Simulation summary

* In2Hf5 (100) (No. 12), 6.3 Å film: HSE06 DOS near EF (about ±0.2 eV) 0.659 states/eV per atom
* MoWC (10-10) (No. 164), 5.3 Å film: v2-sregTM DOS near EF (about ±0.2 eV) 0.860 states/eV per atom